Calculated properties

* antipolar Pbca phase of Hf0.5Zr0.5O2 with Yb substituted on 18.8% of the cation sites and 4.69% of the O sites vacant for charge compensation, fully relaxed Hf13Zr13Yb6O61 supercell, one special quasi-random structure: DFT-PBEsol (remark: not checked against measurements; a more distorted form of the stress-free antipolar phase is lower) smallest pseudocubic lattice constant 5.084 Å, intermediate pseudocubic lattice constant 5.123 Å, longest cell edge in the pseudocubic setting 5.203 Å
* tetragonal (P42/nmc) HfO2 doped with 3.12 at.% Ti (cation basis), fully relaxed Hf31TiO64 supercell, one special quasi-random structure: DFT-HSE06 (remark: not checked against measurements) smallest pseudocubic lattice constant 5.054 Å, intermediate pseudocubic lattice constant 5.054 Å, longest cell edge in the pseudocubic setting 5.191 Å
* Si-doped antipolar orthorhombic Pbca ZrO2 with 6.25% of the cation sites occupied by Si, film constrained in plane to the (111) net of the polar phase, biaxially strained by +1%, own lowest-energy orientation, alloy modeled by one Zr30Si2O64 SQS: r2SCAN+rVV10 (remark: not checked against measurements) smallest pseudocubic lattice constant 5.063 Å, intermediate pseudocubic lattice constant 5.094 Å, longest cell edge in the pseudocubic setting 5.254 Å
* P42/nmc-phase HfO2 with 6.25% Sn cation substitution and uncompensated vacancies on 1.56% of the O sites, fully relaxed Hf30Sn2O63 supercell, one special quasi-random structure: DFT-HSE06 (remark: not checked against measurements; the tetragonal cell is distorted, and is tetragonal only on average) smallest pseudocubic lattice constant 5.073 Å, intermediate pseudocubic lattice constant 5.077 Å, longest cell edge in the pseudocubic setting 5.207 Å